Calculations on a (100)-oriented BaRu2O6 surface [Pbam] (9.0 Å thick) with SevenNet-l3i5 (machine-learned potential) yield a surface energy σ of 0.74 J m⁻². With r2SCAN+SOC, we obtain for a (110)-oriented ordered W0.5Mo0.5Pd2 surface [P4/mmm] (7.7 Å thick) a surface energy σ of 2.23 J m⁻². With DFT-HSE06, we obtain for the (010) surface of MoPd5 [Cmmm] (11.6 Å film) (remark: doubtful: it includes the strain energy of another functional's geometry) a surface energy σ of 1.31 J m⁻². With MACE-MPA-0 (machine-learned potential), we obtain for the (100) surface of MgNiIn [Pnma] (8.5 Å film) a surface energy σ of 0.92 J m⁻². Calculations on a (110)-oriented CrTiZrN3 surface [I4mm] (6.5 Å thick) with r2SCAN+rVV10 (remark: doubtful: it includes the strain energy of another functional's geometry) yield a surface energy σ of 1.50 J m⁻². With HISS, we obtain for the (101) surface of Ta2Rh2In [I4/mmm] (9.3 Å film) (remark: doubtful: it includes the strain energy of another functional's geometry) a surface energy σ of 2.61 J m⁻². Calculations on a (100)-oriented Y4AsTe3 surface [I4/mmm] (9.0 Å thick) with N12 (remark: doubtful: it includes the strain energy of another functional's geometry) yield a surface energy σ of 0.41 J m⁻². With DFT-r2SCAN, we obtain for a (110)-oriented MgTaRuIr surface [F-43m] (15.4 Å thick) a surface energy σ of 2.67 J m⁻². With DFT-HSE06, we obtain for a (100)-oriented CaGa4 surface [I4/mmm] (6.5 Å thick) (remark: doubtful: it includes the strain energy of another functional's geometry) a surface energy σ of 0.73 J m⁻². With DFT-PBEsol, we obtain for a (100)-oriented AlB2P2As surface [C2] (15.4 Å thick) a surface energy σ of 1.34 J m⁻². Calculations on a (100)-oriented SrIr2In2 surface [I4/mmm] (6.7 Å thick) with SevenNet-l3i5 (machine-learned potential) yield a surface energy σ of 0.79 J m⁻². With DFT-r2SCAN, we obtain for a (101)-oriented SrLa4 surface [I4/mmm] (11.0 Å thick) a surface energy σ of 0.72 J m⁻². With SCAN+rVV10, we obtain for the (100) surface of Nb2Rh [I4/mcm] (6.2 Å film) (remark: doubtful: it includes the strain energy of another functional's geometry) a surface energy σ of 2.82 J m⁻². Calculations on the (110) surface of V4Mo5 [C2/m] (11.2 Å film) with MACE-MPA-0 (machine-learned potential) yield a surface energy σ of 3.24 J m⁻². Calculations on a (110)-oriented Zr4NiZn3 surface [P4/mmm] (4.6 Å thick) with DFT-PBEsol yield a surface energy σ of 1.81 J m⁻². Calculations on a (11-20) slab of hafnium nitride (HfN) [P63/mmc] (6.3 Å thick) with DFT-HSE06 (remark: doubtful: it includes the strain energy of another functional's geometry) yield a surface energy σ of 2.62 J m⁻². With HSEsol, we obtain for a (101)-oriented Nb5Se4 surface [I4/m] (6.4 Å thick) (remark: doubtful: it includes the strain energy of another functional's geometry) a surface energy σ of 1.47 J m⁻². Calculations on a (001)-oriented TaRh2 surface [Cmcm] (9.7 Å thick) with DFT-HSE06 (remark: doubtful: it includes the strain energy of another functional's geometry) yield a surface energy σ of 2.65 J m⁻². Calculations on a (11-20)-oriented YScAu2Ga2 surface [P-3m1] (6.6 Å thick) with optB88-vdW (remark: doubtful: it includes the strain energy of another functional's geometry) yield a surface energy σ of 1.52 J m⁻². Calculations on a (110)-oriented Rb3TaSe2Po2 surface [Fmm2] (17.0 Å thick) with SCAN+rVV10 (remark: doubtful: it includes the strain energy of another functional's geometry) yield a surface energy σ of 0.23 J m⁻². Calculations on the (11-20) surface of Ga3Al2N3P2 [R3m] (6.8 Å film) with PET-MAD-S 1.6 (machine-learned potential) yield a surface energy σ of 0.73 J m⁻². Calculations on a (001)-oriented Fe6AlSi5 surface [Immm] (5.8 Å thick) with MS-PBEl (remark: doubtful: it includes the strain energy of another functional's geometry) yield a surface energy σ of 2.35 J m⁻². With r2SCAN+rVV10, we obtain for a (100)-oriented VBiO3 surface [Pnma] (8.4 Å thick) a surface energy σ of 1.22 J m⁻². Calculations on a (100)-oriented Nb6WPt surface [I4/mmm] (9.2 Å thick) with DFT-PBEsol yield a surface energy σ of 2.51 J m⁻². With DFT-PBEsol, we obtain for the (110) surface of Ti3Ir2Pt [P4/mmm] (8.1 Å film) a surface energy σ of 2.45 J m⁻². With DFT (LDA), we obtain for a (110)-oriented RbTlS surface [C2/m] (16.8 Å thick) (remark: doubtful: it includes the strain energy of another functional's geometry) a surface energy σ of 0.33 J m⁻². Calculations on a (101)-oriented Ta5Rh4Pd surface [P4/mmm] (5.6 Å thick) with HSE03 (remark: doubtful: it includes the strain energy of another functional's geometry) yield a surface energy σ of 2.71 J m⁻². Calculations on a (100)-oriented AlB2N2P surface [I-4m2] (5.9 Å thick) with DFT-PBEsol (remark: doubtful: the cells may differ in a second way, such as a distortion that only some of them made, so their differences needn't come from the stated change) yield a surface energy σ of 1.08 J m⁻². With DFT-r2SCAN, we obtain for the (100) surface of In3Ga2PSb4 [Imm2] (8.8 Å film) a surface energy σ of 0.43 J m⁻². Calculations on a (10-11)-oriented hexagonal zirconium monoxide surface (10.4 Å thick) with HSE12 (remark: doubtful: it includes the strain energy of another functional's geometry) yield a surface energy σ of 1.69 J m⁻². With DFT-r2SCAN, we obtain for the (10-10) surface of HfZr2Ru3 [P-3m1] (3.9 Å film) a surface energy σ of 2.57 J m⁻². With HISS, we obtain for a (010)-oriented ordered Rb0.5K0.5C surface [Pnma] (8.6 Å thick) (remark: doubtful: it includes the strain energy of another functional's geometry) a surface energy σ of 0.26 J m⁻².